Simulation summary

Calculations on an O atom (bonded to 3 In and 1 Ga; 3.75 Å from the defect) at interstitial H (charge +1; as a hydroxyl; nearest metals Ga at 2.4 Å, Zn at 2.6 Å, In at 2.7 Å, Ga at 2.8 Å and In at 2.9 Å) in amorphous In-Ga-Zn oxide (In:Ga:Zn = 2:2:1) with LAK on r²SCAN geometries (remark: such values missed their lab check; a learned potential made the glass) yield an oxygen-17 quadrupolar coupling C_Q of -1.97 MHz.
Calculations on one impact of a neutral 6.8 eV Xe atom on bare Pt(111) (incident at 30° from the normal, on a line that passes 0.61 Å from Pt at the top and 0.42 Å from Pt 2.3 Å below the top, slab at 0 K, depths below the host's highest atom, negative above it) with r²SCAN molecular dynamics (remark: one trajectory, not a mean) yield a projectile nearest-neighbour distance after 118.7 fs of 2.14 angstrom, a projectile nearest-neighbour distance after 160.2 fs of 2.94 angstrom, a projectile nearest-neighbour distance after 196.2 fs of 3.48 angstrom, a projectile nearest-neighbour distance after 232.2 fs of 3.86 angstrom, a projectile nearest-neighbour distance after 268.2 fs of 4.26 angstrom and a projectile nearest-neighbour distance after 304.2 fs of 4.71 angstrom.